Ag2S (silver sulfide) (space group No. 63) by a model fitted to full electron-phonon transport (PBEsol, on bands fitted to HSE06's) => highest direction-averaged electron power factor (PF), modelled by a fit to full matrix elements 8.7 μW/(cm K²)
BaHgO2 (barium mercury oxide) (space group No. 166) by a model fitted to full electron-phonon transport (PBEsol, on bands fitted to HSE06's) (remark: not converged) => highest direction-averaged electron power factor (PF), modelled by a fit to full matrix elements 6.1 μW/(cm K²)
Li2WS4 (space group I-42m) by a model fitted to full electron-phonon transport (PBEsol, on bands fitted to HSE06's, with spin-orbit coupling) => highest direction-averaged electron power factor (PF), modelled by a fit to full matrix elements 5.2 μW/(cm K²)
LiScO2 (lithium scandium oxide) (space group No. 166), carriers: electrons by a model fitted to full electron-phonon transport (PBEsol, on bands fitted to HSE06's) => highest direction-averaged electron power factor (PF), modelled by a fit to full matrix elements 17 μW/(cm K²)